According to MACE-MPA-0+D3(BJ) (machine-learned potential), trigonal cesium antimony bromide has a lowest optical phonon at the zone centre (negative if imaginary) of 18.66 cm⁻¹.

At the DFT-LDA level, TiF2Cl2 (space group Cmmm, #65) (ε_biax = -0.5% in the (010) plane) shows a computed smallest direct gap of 1.078 eV.

According to PBE+D3(BJ), HfVSe4 (space group P2/m, #10) (ε_biax = -0.75% in the (100) plane) has a net moment of 0.19 μB/atom.

At the LAK level, LiMg2Zn (space group Fm-3m, #225) shows a density of states within about 0.2 eV of the Fermi level of 0.242 states/eV per atom and a mean Fermi velocity of 11.59 10⁵ m/s.

At the MS2 level, Hf2SiN4 (space group Cc, #9) (remark: doubtful: it includes the strain energy of another functional's geometry) shows an energy of formation of -1.41 eV/atom.

According to DFT (PBE), Ni2CuAl2 (space group I4/mmm, #139) has a density of states within about 0.2 eV of the Fermi level of 0.416 states/eV per atom.

According to DFT-LDA, half-Heusler VFeSb (remark: without LO-TO splitting) has a top optical phonon of 292 cm-1.

According to PBE0@PBE, a 2D slab of indium monotelluride has a computed band gap of 2.53 eV.

At the RPBE level, Cd2OTe (space group P3m1, #156) shows an energy of formation of -0.48 eV/atom.

According to MACE-MPA-0 (machine-learned potential), GeSi6C6Sn (space group R3m, #160) (under uniaxial strain of -2% in the [11-20] direction) has a volume of 12.3 Å³/atom.

At the GLLB-SC level, BaPI (space group Cc) (+1.6% biaxial strain in the (010) plane) shows a computed smallest direct gap of 1.127 eV.

According to DFT (PBEsol), SnPbGe2 (space group P-4m2) (-1.5% biaxial strain in the (110) plane, other dimensions held) (remark: doubtful) has a density of states within about 0.2 eV of the Fermi level of 0.093 states/eV per atom.

At the DFT (PBE) level, In5P2As3 (space group R3m, #160) shows a lattice constant a of 4.311 Å, a lattice constant c of 52.80 Å, a density of 5.046 g/cm³ and a mean distance to the nearest neighbour of 2.620 Å.

According to HSE06 hybrid DFT, Sn3Pb3Si2 (space group P3m1) (+1% uniaxial strain along [1-100]) (remark: doubtful: it includes the strain energy of another functional's geometry) has an energy relative to the unstrained cell of -0.031 meV/atom.

According to DFT (PBEsol), InH2F (space group P4/mmm) (-0.5% biaxial strain in the (001) plane) has a volume of 15.1 Å³/atom.

According to optB88-vdW, lanthanum tantalate (space group I-4m2, #119) (under uniaxial strain of +0.5% in the [110] direction) has an energy relative to the unstrained cell of 0.118 meV/atom and a uniaxial stress, positive in tension of 0.451 GPa.